Simulation summary

compound & case & method & remark & net Ir growth per cycle (200 °C) [atoms/nm²] & net Ir growth per cycle (300 °C) [atoms/nm²] \\
\hline
Ir(C$_2$H$_4$)$_2$(acac)/purge/SiH$_4$/purge cycle for thermal ALD of Ir on Ir(111) & doses: 10 Pa for 2 s then 100 Pa for 10 s, with 5 s purges, acac: acetylacetonate & a mean-field microkinetic model on rev-vdW-DF2 (worse than guessing on published processes) & this model missed its lab check; the model has no sink for the precursor's carbon, so any that stays limits growth; no growth of Ir, with solid Si favoured; that may be false, as this functional puts deposition too far uphill & 0.00 & 0.066 \\